Simulation summary

DFT (r2SCAN) predicts that LaPt2 [I41/amd] has a calculated density of 12.63 g/cm^3, an energy relative to the most stable decomposition products of 83 meV/atom, a cohesive energy (E$_{coh}$) of 6.18 eV atom⁻¹ and an electronic density of states at the Fermi level N(E$_F$) of 0.40 per eV per atom. DFT (PBE) predicts that Rb$_3$LaBr$_6$ [R$\bar{3}$c] has a calculated density of 3.26 g/cm^3, an energy relative to the most stable decomposition products of 9 meV/atom and a cohesive energy (E$_{coh}$) of 3.38 eV atom⁻¹. r²SCAN+rVV10 predicts that SrPb2(PF6)F5 [P1] has a calculated density of 5.22 g/cm^3, an energy relative to the most stable decomposition products of 52 meV/atom and a cohesive energy (E$_{coh}$) of 4.45 eV atom⁻¹. DFT (PBE) gives Cs$_2$NiP$_2$ [Cmcm] a calculated density of 4.14 g/cm^3, an energy relative to the most stable decomposition products of -41 meV/atom and a cohesive energy (E$_{coh}$) of 3.11 eV atom⁻¹.